DFT results

According to DFT (PBEsol), the band of the antisymmetric C-H stretch of CH3 bonded to N (mixed with the antisymmetric C-H stretch of CH3 bonded to C; the higher in wavenumber of 2 such; 6 modes per cell) at the reacting site after the step Hf(NEtMe)4 → Hf(NEtMe)3* + NEtMe* on adsorbate-free Si(100) with tilted dimers in a p(2×2) arrangement (1.2 nm² surface cell) (remark: not checked against measurements; the product may have lower forms; rough, from few k-points) has an infrared intensity per cell, sum of the two in-plane polarizations of 88 km/mol. According to rev-vdW-DF2, the band of the Si-O stretch of OH bonded to Si (mixed with the motion of the slab's own bonds; the lower in wavenumber of 2 such; one mode per cell) at the reacting site before the step O-H* + O-SiH3* → (O)2SiH2* + H2 (earlier: SiH3(NiPr2) binds at O-H and loses NiPr2 as HNiPr2) on amorphous SiO2 with 4.1 OH per nm² (1.5 nm² cell) (remark: not checked against measurements; one small patch, and a learned potential made the glass) has an IR intensity per cell with the field normal to the surface of 13 km/mol.